Simulation summary

Crystal & System & Method & Remark & Result \\
\hline
NH$_2$/NH-terminated amorphous Si$_3$N$_4$ (4.3 NH$_2$/nm², 4.3 NH/nm²) & reaction N-H* + Ni(dmap)2 → N-Ni(dmap)* + Hdmap (Ni(dmap)2 = bis(1-dimethylamino-2-propoxo)nickel), simulation cell cross-section 2.33 nm² & ωB97M-V//r2SCAN+rVV10 & r2SCAN+rVV10 missed its lab check on barriers; a lower, reacted state exists; a structure isn't fully relaxed; its edge-sharing tetrahedra may be unusually reactive; its electronic state is in doubt; one patch of a glass that a learned potential made; the slab has a lower form & activation barrier from the adsorbed state 1.10 eV \\
Si(100)-(2×1), with one H on each dimer atom, carrying the product of Ru(dmbd)(CO)3 → Ru(dmbd)(CO)2* + CO & reaction Ru(dmbd)(CO)2* + H2 → RuH(CO)2(dmbd·H)* (and then RuC8H12O2 leaves to the gas), simulation cell cross-section 1.18 nm² & r2SCAN+rVV10 & not checked against measurements; an approximate top, which may be no true saddle & activation barrier from the adsorbed state 1.36 eV; TS energy relative to separated reactants 1.29 eV \\
m-ZrO$_2$($\bar{1}$11), hydroxylated with 4.5 μ2-OH per nm², bearing the product of O-H* + MoOF$_4$ → O-MoOF$_3$* + HF & reaction MoOF3* + H2 → MoHOF2* + HF, simulation cell cross-section 1.33 nm² & ωB97M-V//r2SCAN+rVV10 & not checked against measurements; includes a rearrangement of the surface; the saddle may be that of another motion & activation barrier from the adsorbed state 1.28 eV \\
clean (111) facet of Cu & reaction C3H7O* → C3H6O + H* at a full inhibitor layer of isopropanol (bound by iPrOH → C3H7O* + ½ H2; 3.4 per nm²), simulation cell cross-section 1.48 nm² & rev-vdW-DF2//r2SCAN+rVV10 & r2SCAN+rVV10 missed its lab check on layers' densities and losses & barrier height 1.12 eV; heat of reaction at the DFT energy level (ΔE), to adsorbed products 0.48 eV; E$_{rxn}$, separated final state 0.87 eV; ΔE$_{des}$ (gaseous product) 0.38 eV \\